{"formula": "gas-phase reaction SnH2Me2 → SnHMe2 + H", "xc": "a collision-limit estimate on ωB97M(2)//PBE0-D3(BJ)", "remark": "not checked against measurements", "upper-limit estimate of log10(k∞ / s⁻¹) at T = 200 °C": -18.5, "upper-limit estimate of log10(k∞ / s⁻¹) at T = 300 °C": -12.3, "upper-limit estimate of log10(k∞ / s⁻¹) at T = 400 °C": -7.9}
{"formula": "the gas-phase reaction AlHI2 → AlI2 + H", "xc": "a collision-limit estimate on ωB97M-V//PBE0-D3(BJ)", "remark": "not checked against measurements", "upper-limit estimate of log10(k∞ / s⁻¹) at T = 200 °C": -20.7, "upper-limit estimate of log10(k∞ / s⁻¹) at T = 300 °C": -14.2, "upper-limit estimate of log10(k∞ / s⁻¹) at T = 400 °C": -9.6}
{"formula": "gas-phase reaction SiMe3(SiMe3) → SiMe3 + SiMe3", "xc": "a collision-limit estimate on CCSD(T)//PBE0-D3(BJ)", "remark": "not checked against measurements", "upper-limit estimate of log10(k∞ / s⁻¹) at T = 200 °C": -17.1, "upper-limit estimate of log10(k∞ / s⁻¹) at T = 300 °C": -10.8, "upper-limit estimate of log10(k∞ / s⁻¹) at T = 400 °C": -6.3}
{"formula": "gas-phase reaction Rh(EtCp)(C2H4)2 → Rh(EtCp)(C2H4) + C2H4", "xc": "a collision-limit estimate on ωB97M(2)//PBE0-D3(BJ)", "remark": "not checked against measurements", "upper-limit estimate of log10(k∞ / s⁻¹) at T = 200 °C": -0.8, "upper-limit estimate of log10(k∞ / s⁻¹) at T = 300 °C": 2.6, "upper-limit estimate of log10(k∞ / s⁻¹) at T = 400 °C": 4.9}
{"formula": "gas-phase reaction MoO2Cl2(NHMe2) → MoO2Cl2 + HNMe2", "xc": "a collision-limit estimate on PBE0-D3(BJ)", "remark": "not checked against measurements", "upper-limit estimate of log10(k∞ / s⁻¹) at T = 200 °C": 9.2, "upper-limit estimate of log10(k∞ / s⁻¹) at T = 300 °C": 10.8, "upper-limit estimate of log10(k∞ / s⁻¹) at T = 400 °C": 12.0}
{"formula": "gas-phase reaction InH2(OMe) → InH2 + OMe", "xc": "a collision-limit estimate on r²SCAN-D4//PBE0-D3(BJ)", "remark": "not checked against measurements", "upper-limit estimate of log10(k∞ / s⁻¹) at T = 200 °C": -15.9, "upper-limit estimate of log10(k∞ / s⁻¹) at T = 300 °C": -10.0, "upper-limit estimate of log10(k∞ / s⁻¹) at T = 400 °C": -5.9}
{"formula": "gas-phase reaction Co(CO)3(NO) → Co(CO)3 + NO", "xc": "a collision-limit estimate on ωB97M-V//PBE0-D3(BJ)", "remark": "not checked against measurements; the functionals disagree widely; spin-contaminated", "upper-limit estimate of log10(k∞ / s⁻¹) at T = 200 °C": 2.2, "upper-limit estimate of log10(k∞ / s⁻¹) at T = 300 °C": 5.1, "upper-limit estimate of log10(k∞ / s⁻¹) at T = 400 °C": 7.2}
{"formula": "the gas-phase reaction InMe → In + Me", "xc": "a collision-limit estimate on CCSD(T)//PBE0-D3(BJ)", "remark": "not checked against measurements; spin-orbit coupling is treated only roughly", "upper-limit estimate of log10(k∞ / s⁻¹) at T = 200 °C": -7.8, "upper-limit estimate of log10(k∞ / s⁻¹) at T = 300 °C": -3.7, "upper-limit estimate of log10(k∞ / s⁻¹) at T = 400 °C": -0.9}
{"formula": "gas-phase reaction LaBr3 → LaBr2 + Br", "xc": "a collision-limit estimate on ωB97M-V//PBE0-D3(BJ)", "remark": "not checked against measurements", "upper-limit estimate of log10(k∞ / s⁻¹) at T = 200 °C": -33.4, "upper-limit estimate of log10(k∞ / s⁻¹) at T = 300 °C": -24.6, "upper-limit estimate of log10(k∞ / s⁻¹) at T = 400 °C": -18.4}
{"formula": "the gas-phase reaction GeMe2 → GeMe + Me", "xc": "a collision-limit estimate on ωB97M-V//PBE0-D3(BJ)", "remark": "not checked against measurements; a structure keeps a stray imaginary mode", "upper-limit estimate of log10(k∞ / s⁻¹) at T = 200 °C": -12.0, "upper-limit estimate of log10(k∞ / s⁻¹) at T = 300 °C": -6.8, "upper-limit estimate of log10(k∞ / s⁻¹) at T = 400 °C": -3.2}
{"formula": "gas-phase reaction BCl2(NMe2) → BCl(NMe2) + Cl", "xc": "a collision-limit estimate on CCSD(T)//PBE0-D3(BJ)", "remark": "not checked against measurements", "upper-limit estimate of log10(k∞ / s⁻¹) at T = 200 °C": -37.1, "upper-limit estimate of log10(k∞ / s⁻¹) at T = 300 °C": -27.6, "upper-limit estimate of log10(k∞ / s⁻¹) at T = 400 °C": -20.9}
{"formula": "gas-phase reaction Cd(OMe)2 → Cd(OMe) + OMe", "xc": "a collision-limit estimate on r²SCAN-D4//PBE0-D3(BJ)", "remark": "not checked against measurements", "upper-limit estimate of log10(k∞ / s⁻¹) at T = 200 °C": -8.7, "upper-limit estimate of log10(k∞ / s⁻¹) at T = 300 °C": -3.9, "upper-limit estimate of log10(k∞ / s⁻¹) at T = 400 °C": -0.6}
{"formula": "gas-phase reaction NbCl4(OtBu) → NbCl4 + OtBu", "xc": "a collision-limit estimate on r²SCAN-D4//PBE0-D3(BJ)", "remark": "not checked against measurements", "upper-limit estimate of log10(k∞ / s⁻¹) at T = 200 °C": -17.3, "upper-limit estimate of log10(k∞ / s⁻¹) at T = 300 °C": -10.9, "upper-limit estimate of log10(k∞ / s⁻¹) at T = 400 °C": -6.4}
{"formula": "gas-phase reaction GaMe2(iBu) → GaMe2 + iBu", "xc": "a collision-limit estimate on r²SCAN-D4//PBE0-D3(BJ)", "remark": "not checked against measurements", "upper-limit estimate of log10(k∞ / s⁻¹) at T = 200 °C": -11.1, "upper-limit estimate of log10(k∞ / s⁻¹) at T = 300 °C": -5.7, "upper-limit estimate of log10(k∞ / s⁻¹) at T = 400 °C": -2.0}
{"formula": "the gas-phase reaction AlEt3(NHMe2) → AlEt3 + HNMe2", "xc": "a collision-limit estimate on CCSD(T)//PBE0-D3(BJ)", "remark": "not checked against measurements", "upper-limit estimate of log10(k∞ / s⁻¹) at T = 200 °C": 5.8, "upper-limit estimate of log10(k∞ / s⁻¹) at T = 300 °C": 8.1, "upper-limit estimate of log10(k∞ / s⁻¹) at T = 400 °C": 9.6}
{"formula": "gas-phase reaction GaMe → Ga + Me", "xc": "a collision-limit estimate on CCSD(T)//PBE0-D3(BJ)", "remark": "not checked against measurements", "upper-limit estimate of log10(k∞ / s⁻¹) at T = 200 °C": -12.7, "upper-limit estimate of log10(k∞ / s⁻¹) at T = 300 °C": -7.7, "upper-limit estimate of log10(k∞ / s⁻¹) at T = 400 °C": -4.2}
{"formula": "gas-phase reaction ZnCl(dmae) → ZnCl + dmae", "case": "dmae: 2-dimethylaminoethoxo", "xc": "a collision-limit estimate on ωB97M(2)//PBE0-D3(BJ)", "remark": "not checked against measurements", "upper-limit estimate of log10(k∞ / s⁻¹) at T = 200 °C": -27.6, "upper-limit estimate of log10(k∞ / s⁻¹) at T = 300 °C": -19.4, "upper-limit estimate of log10(k∞ / s⁻¹) at T = 400 °C": -13.6}
{"formula": "gas-phase reaction AlMeF2 → AlF2 + Me", "xc": "a collision-limit estimate on ωB97M(2)//PBE0-D3(BJ)", "remark": "not checked against measurements", "upper-limit estimate of log10(k∞ / s⁻¹) at T = 200 °C": -21.1, "upper-limit estimate of log10(k∞ / s⁻¹) at T = 300 °C": -14.3, "upper-limit estimate of log10(k∞ / s⁻¹) at T = 400 °C": -9.5}
{"formula": "gas-phase reaction Sb(tBu)Cl2 → SbCl2 + tBu", "xc": "a collision-limit estimate on PBE0-D3(BJ)", "remark": "not checked against measurements", "upper-limit estimate of log10(k∞ / s⁻¹) at T = 200 °C": -2.8, "upper-limit estimate of log10(k∞ / s⁻¹) at T = 300 °C": 1.2, "upper-limit estimate of log10(k∞ / s⁻¹) at T = 400 °C": 3.9}
{"formula": "the gas-phase reaction Zr(CH2SiMe3)(NMe2)3 → Zr(NMe2)3 + CH2SiMe3", "xc": "a collision-limit estimate on r²SCAN-D4//PBE0-D3(BJ)", "remark": "not checked against measurements", "upper-limit estimate of log10(k∞ / s⁻¹) at T = 200 °C": -12.2, "upper-limit estimate of log10(k∞ / s⁻¹) at T = 300 °C": -6.5, "upper-limit estimate of log10(k∞ / s⁻¹) at T = 400 °C": -2.4}
{"formula": "the gas-phase reaction ZrF4(py) → ZrF4 + pyridine", "case": "py: pyridine", "xc": "a collision-limit estimate on r²SCAN-D4//PBE0-D3(BJ)", "remark": "not checked against measurements", "upper-limit estimate of log10(k∞ / s⁻¹) at T = 200 °C": 6.6, "upper-limit estimate of log10(k∞ / s⁻¹) at T = 300 °C": 8.5, "upper-limit estimate of log10(k∞ / s⁻¹) at T = 400 °C": 9.9}
{"formula": "gas-phase reaction RhCp(C2H4)2 → Rh(C2H4)2 + Cp", "xc": "a collision-limit estimate on CCSD(T)//PBE0-D3(BJ)", "remark": "not checked against measurements", "upper-limit estimate of log10(k∞ / s⁻¹) at T = 200 °C": -20.6, "upper-limit estimate of log10(k∞ / s⁻¹) at T = 300 °C": -13.6, "upper-limit estimate of log10(k∞ / s⁻¹) at T = 400 °C": -8.6}
{"formula": "gas-phase reaction Ga(tBu)3 → Ga(tBu)2 + tBu", "xc": "a collision-limit estimate on CCSD(T)//PBE0-D3(BJ)", "remark": "not checked against measurements", "upper-limit estimate of log10(k∞ / s⁻¹) at T = 200 °C": -7.4, "upper-limit estimate of log10(k∞ / s⁻¹) at T = 300 °C": -2.4, "upper-limit estimate of log10(k∞ / s⁻¹) at T = 400 °C": 1.1}
{"formula": "the gas-phase reaction Hf(GeH3)(NMe2)3 → Hf(NMe2)3 + GeH3", "xc": "a collision-limit estimate on ωB97M(2)//PBE0-D3(BJ)", "remark": "not checked against measurements", "upper-limit estimate of log10(k∞ / s⁻¹) at T = 200 °C": -15.5, "upper-limit estimate of log10(k∞ / s⁻¹) at T = 300 °C": -9.5, "upper-limit estimate of log10(k∞ / s⁻¹) at T = 400 °C": -5.4}